Simulation summary

Compound; Space group; System; Theory; Isotropic ¹⁴N hyperfine coupling a [MHz]; Axial ¹⁴N hyperfine coupling b (A∥ = a + 2b) [MHz]; Quadrupole coupling eQVzz/h of ¹⁴N [MHz]; Net spin on the atom (in its Voronoi cell) [electrons]
h-BN; P63/mmc; Be on B's site next to Si on B's site, at the measured lattice, charge +1, spin 1/2, about C1 symmetry, nucleus: N with 3 B at 1.44 to 1.48 Å, 2.51 Å from the atom with the most spin; PBEsol on HSE06 geometries; 0.54; 1.60; -0.32; 0.033